In₄AlGaSb₆ (indium aluminum gallium antimonide) (space group No. 6)
functional: r2SCAN meta-GGA
E_f: -0.23 eV/atom